First-principles data

monoclinic Ba2BiTaO6, Ge_Ta defect, 1/4 substitution
functional: r2SCAN+rVV10
remark: doubtful: it includes the strain energy of another functional's geometry
energy of substitution: 6.3 eV

monoclinic Cu2Ti3O8 (C2/m)
functional: WC
remark: not the ground state; doubtful: the run may have ended in a false, metastable or unconverged electronic or spin state
theoretical maximum bandgap in the neighbourhood of the Fermi energy: 1.113 eV

orthorhombic HfTa3Ge2 (Fmm2)
functional: r2SCAN-L
DOS near E_F (about ±0.4 eV): 0.561 states/eV per atom

tetragonal TaMo6 (I4/mmm), (100) surface, 6.3 Å thick film
functional: HSE06
theoretical band-gap energy: 0.0 eV

Sr2AlBiO6 (P21/c), neutral Bi vacancy, 40-atom cell
functional: PBEsol
largest atomic spin magnetic moment: 0.561 μ_B

tetragonal BaRh4Sn6 (I-42m)
functional: PBEsol
bulk modulus: 111 GPa

tetragonal MgLa2Rh4Si3 (P-4m2), neutral La_i defect, 30-atom supercell
functional: r2SCAN
DOS near E_F (about ±0.4 eV): 0.498 states/eV per atom

monoclinic AgOF (C2/m)
functional: r2SCAN
DOS near E_F (about ±0.2 eV): 0.728 states/eV per atom

hexagonal EuHgPb (P63mc), (10-10) surface, 4.3 Å thick film
functional: HSEsol
remark: doubtful: it includes the strain energy of another functional's geometry
surface energy γ: 0.8 J m-2

cubic TiCoNiAl (F-43m), Pd_Co defect, 1/8 substitution
functional: PBEsol
DOS near E_F (about ±0.4 eV): 0.865 states/eV per atom

orthorhombic BaAg5Zn2 (Immm)
functional: r2SCAN
cell volume per atom: 21 Å³ per atom

orthorhombic Sr3Ga4 (Immm), (010) surface, 7.1 Å thick film
functional: HSE06
DOS near E_F (about ±0.2 eV): 0.574 states/eV per atom